First-principles data

crystal  space group  system  theory  remark  result
Ag  -  -3% uniaxial strain along [110]  EAM (force field)  -  E(ε) − E(0) 5.887 meV atom⁻¹; uniaxial stress (tension positive) -3.938 GPa
tetragonal Sn5MgO6  P4mm, #99  +1.6% biaxial strain in the (001) plane  SevenNet-0+D3(BJ) (machine-learned potential)  -  E(ε) − E(0) 4.018 meV atom⁻¹; direction-averaged in-plane stress σip (positive for tension) 2.223 GPa
rhombohedral WTa2HfC4  R3m, #160  -  GGA-PBEsol  -  E_f -0.59 eV per atom
t-ZrO2  -  -  mBJ  -  electron band mass 1.01 mₑ
SnSeTe  -  two-dimensional (2D) nanosheet, +2.4% biaxial strain in its plane  GGA-PBEsol  doubtful  E(ε) − E(0) 10.17 meV atom⁻¹
rhombohedral CdK4As2  R-3m, #166  -  GGA-PBEsol  -  lowest optical phonon frequency at Γ (imaginary shown as negative) 37.29 1/cm
tetragonal AlIn2As3  I-4m2, #119  -3% uniaxial strain along [110]  rev-vdW-DF2  -  lowest optical phonon frequency at Γ (imaginary shown as negative) 43.90 1/cm
monoclinic Pb3SnSe2Te2  Pm, #6  -  rev-vdW-DF2  -  E_f -0.44 eV per atom
rhombohedral PbSnCe2O6  R3, #146  +1% biaxial strain in the (0001) plane  GGA-PBEsol  -  V/N 16.4 A^3/atom
tetragonal Pt4Ru  I4/mmm, #139  +1.5% biaxial strain in the (001) plane  GGA-PBE  -  strain perpendicular to the (001) plane -1.726 %
monoclinic FeLiP2O7  P21, #4  -2% uniaxial strain along [001]  GGA-PBE  not the ground state  magnetic moment 0.45 μ_B/atom
monoclinic Sc3BN4  Pm, #6  at 9 GPa  GGA-PBEsol  -  orientationally averaged effective hole mass (harmonic average) 1.074 mₑ